AlCr2VB4 (Pmmm) | MS1 | DOS within ~0.2 eV of EF 0.362 states/eV per atom
Sn4Hg2La3 (C2/m) | optB88-vdW | DOS within ~0.2 eV of EF 0.386 states/eV per atom
Zn2AuLaSi (Imm2), +2.4% [100] uniaxial strain, lateral dimensions fixed | DFT-r2SCAN | DOS within ~0.2 eV of EF 0.345 states/eV per atom | elastic strain energy 5.055 meV/atom | σ (uniaxial, tension positive) 3.536 GPa
Sc6BC (P2/m), -1.6% (001) biaxial strain | DFT-PBEsol | DOS within ~0.2 eV of EF 1.130 states/eV per atom | elastic strain energy 5.767 meV/atom | half-trace of the in-plane stress tensor (compression negative) -2.758 GPa
Al3Cu2Ni (P4/mmm), lattice parameters set to AuCu2Al3 values | DFT-PBEsol | DOS within ~0.2 eV of EF 0.313 states/eV per atom
Fe4CoPb2 (R-3m) | DFT-PBEsol | DOS within ~0.2 eV of EF 0.612 states/eV per atom | electron spin polarization in an energy window around EF -19.23 % | maximum local spin moment 2.543 Bohr magnetons
CdNi4Ca4 (C2/m) | r2SCAN+rVV10 | DOS within ~0.2 eV of EF 0.499 states/eV per atom
CoV3 (Pm-3n), -2% uniaxial deformation along [001] | r2SCAN+rVV10 | DOS within ~0.2 eV of EF 0.642 states/eV per atom | elastic strain energy 6.396 meV/atom | σ (uniaxial, tension positive) -8.360 GPa
europium polonide (EuPo) (Fm-3m) | DFT-PBEsol | DOS within ~0.2 eV of EF 1.867 states/eV per atom | mean carrier speed at the Fermi energy 0.615 10⁵ m/s | electron spin polarization in an energy window around EF 96.59 % | maximum local spin moment 6.626 Bohr magnetons
FeI4 (I-42m) | HSE06+D3(BJ) (remark: doubtful: it relaxed to a cell whose proportions differ from the given one's by over 8%) | DOS within ~0.2 eV of EF 0.444 states/eV per atom | electron spin polarization in an energy window around EF 84.72 % | maximum local spin moment 3.826 Bohr magnetons
BiFeCu (P4/nmm), +0.8% uniaxial deformation along [001] | HISS | DOS within ~0.2 eV of EF 0.214 states/eV per atom | electron spin polarization in an energy window around EF 19.44 % | maximum local spin moment 3.051 Bohr magnetons
Sr2Pd4As3Pb (P-4m2), -2.25% (110) biaxial strain | MS-B86bl | DOS within ~0.2 eV of EF 0.512 states/eV per atom | half-trace of the in-plane stress tensor (compression negative) -2.558 GPa
BiIrTi6 (Pm-3), at 3 GPa | MGGAC | DOS within ~0.2 eV of EF 0.942 states/eV per atom
PdHf2As4 (P-4m2), under +1.5% shear between [110] and [001] | rMS-RPBEl | DOS within ~0.2 eV of EF 0.336 states/eV per atom
rock-salt AlSb (Fm-3m) | DFT-PBEsol | DOS within ~0.2 eV of EF 0.554 states/eV per atom | mean carrier speed at the Fermi energy 8.838 10⁵ m/s | energy relative to the Pa-3 phase 56.14 meV/atom
Au2VTi3 (Cm) | DFT-r2SCAN | DOS within ~0.2 eV of EF 0.920 states/eV per atom
MnMo5 (Cmmm) | WC (remark: not the ground state) | DOS within ~0.2 eV of EF 0.987 states/eV per atom | electron spin polarization in an energy window around EF 36.97 % | maximum local spin moment 2.025 Bohr magnetons
AuBa (Pm-3m) | r2SCAN+D3(BJ) | DOS within ~0.2 eV of EF 0.801 states/eV per atom | mean carrier speed at the Fermi energy 6.276 10⁵ m/s
Ti2WGe3 (Amm2) | DFT-PBEsol | DOS within ~0.2 eV of EF 0.508 states/eV per atom
TiMo2S2Se4 (P3m1) | r2SCAN+D3(BJ) | DOS within ~0.2 eV of EF 0.256 states/eV per atom
plumbic oxide (PbO2) (I41/amd), +2% (100) biaxial strain | WC | DOS within ~0.2 eV of EF 0.675 states/eV per atom | elastic strain energy 7.397 meV/atom | half-trace of the in-plane stress tensor (compression negative) 3.128 GPa
γ-MoC (P-6m2), +5.4% shear strain between [0001] and [11-20] | HISS | DOS within ~0.2 eV of EF 0.144 states/eV per atom | elastic strain energy 28.99 meV/atom | tangential stress 17.00 GPa
WNbSi2C4 (P3m1) | r2SCAN-L | DOS within ~0.2 eV of EF 0.342 states/eV per atom
FeMnO3 (P21/m) | DFT (LDA) | DOS within ~0.2 eV of EF 0.444 states/eV per atom | electron spin polarization in an energy window around EF -92.19 % | maximum local spin moment 3.642 Bohr magnetons